First-principles data

Formula, Space group, Functional, Remark, Result
ordered Sr₀.₈Ca₀.₂O, I4/m, N12-SX, -, calculated band gap E_g 4.94 eV
Sr4SiGeO8, Cmmm, LDA, doubtful: it includes the strain energy of another functional's geometry, "energy of mixing ΔE_mix (reference states: Sr₂SiO₄ and Sr₂GeO₄, both in space group I4/mmm) -1.333 meV per atom"